First-principles data

- Al7 Y3 Zn4 [C2/m]: r2SCAN average QTAIM atomic volume of Y 16.2 Å³, average QTAIM atomic volume of Zn 23.6 Å³, average QTAIM atomic volume of Al 16.2 Å³
- C12H14CaN2O8 [C2/m]: r2SCAN+rVV10 average QTAIM atomic volume of Ca 11.7 Å³, average QTAIM atomic volume of C 8.0 Å³, average QTAIM atomic volume of O 17.0 Å³, average QTAIM atomic volume of N 12.7 Å³, average QTAIM atomic volume of H 4.4 Å³
- I4 Nb4 O1 Te9 [C2/c]: r2SCAN+rVV10 average QTAIM atomic volume of Nb 14.6 Å³, average QTAIM atomic volume of O 9.7 Å³, average QTAIM atomic volume of Te 36.2 Å³, average QTAIM atomic volume of I 47.1 Å³
- Tl2NpO2Cl4 [C2/m]: r2SCAN+U average QTAIM atomic volume of Tl 31.2 Å³, average QTAIM atomic volume of Np 15.9 Å³, average QTAIM atomic volume of O 17.5 Å³, average QTAIM atomic volume of Cl 29.6 Å³
- Hf1 O6 Pt2 [P-31m]: r2SCAN average QTAIM atomic volume of Pt 12.3 Å³, average QTAIM atomic volume of Hf 10.3 Å³, average QTAIM atomic volume of O 11.2 Å³
- Gd2MgCrO6 [P-1]: r2SCAN+U average QTAIM atomic volume of Gd 14.3 Å³, average QTAIM atomic volume of Mg 4.3 Å³, average QTAIM atomic volume of Cr 6.5 Å³, average QTAIM atomic volume of O 12.1 Å³
- In1 Nb5 [Cmmm]: r2SCAN average QTAIM atomic volume of Nb 18.0 Å³, average QTAIM atomic volume of In 21.1 Å³
- C12H16AgBF4N4O2 [P-4]: r2SCAN+rVV10 average QTAIM atomic volume of F 15.5 Å³
- Fr3Cu2Br7 [I4/mmm]: r2SCAN+rVV10 average QTAIM atomic volume of Fr 40.1 Å³, average QTAIM atomic volume of Cu 12.1 Å³, average QTAIM atomic volume of Br 33.4 Å³
- HfTaZn4 [F-43m]: r2SCAN average QTAIM atomic volume of Hf 15.2 Å³, average QTAIM atomic volume of Ta 19.1 Å³, average QTAIM atomic volume of Zn 14.4 Å³
- Pd2 Pt4 Si1 Y2 [I4/mmm]: r2SCAN average QTAIM atomic volume of Y 13.9 Å³, average QTAIM atomic volume of Pd 18.4 Å³, average QTAIM atomic volume of Pt 22.0 Å³, average QTAIM atomic volume of Si 7.0 Å³
- CH3O3PSn [P21/c]: r2SCAN+rVV10 average QTAIM atomic volume of Sn 26.2 Å³, average QTAIM atomic volume of H 6.8 Å³, average QTAIM atomic volume of C 12.7 Å³, average QTAIM atomic volume of P 3.4 Å³, average QTAIM atomic volume of O 16.0 Å³